Calculations on PuOI in P4/nmm with rVV10 yield a largest local magnetic moment (spin contribution) of 4.366 Bohr magnetons.
With HSE, we obtain for KSmSe2 in R-3m a largest local magnetic moment (spin contribution) of 5.228 Bohr magnetons.